Calculated properties

## Hg1 S2 Te3 Zn4 (R3m, rhombohedral), (11-20) face, film thickness 4.1 Å
GGA-PBEsol results
electron affinity χ: 3.3 eV

## C1 S1 Sc2 (P63/mmc, hexagonal), (11-20) face, film thickness 5.1 Å
r2SCAN+rVV10 results
electron affinity χ: 3.4 eV

## CdI2-type silicon disulfide, 2D form, 3 ML
HSE06+D3 results
electron affinity χ: 4.7 eV

## SrSnF6 (Fm-3m), (001) surface, 8.7 Å film
HISS+SOC results
electron affinity χ: 3.0 eV

## Ba1 S3 Te1 (Pnma, orthorhombic), (001) face, film thickness 22.0 Å
HISS results
electron affinity χ: 2.5 eV

## Ga3Al2N3P2 (R3m), (11-20) surface, 6.8 Å film
EV93 results
electron affinity χ: 3.5 eV

## K2 Nb1 O4 Rb1 (I-42m, tetragonal), (100) face, film thickness 14.8 Å
r²SCAN results
electron affinity χ: 1.9 eV

## As2 Ca2 Cd1 (Cmc21, orthorhombic), (010) face, film thickness 16.2 Å
HSE results
electron affinity χ: 2.4 eV